Simulation summary

BaSrTi2O6 (#123), -1% biaxial strain in the (110) plane
functional: r2SCAN
remark: doubtful
m_h* (harmonic average over directions): 1.176 m_0

ordered Sn1.5Ge1.5N4 (#6), +1.5% biaxial strain in the (001) plane
functional: BLYP
remark: doubtful
m_h* (harmonic average over directions): 3.613 m_0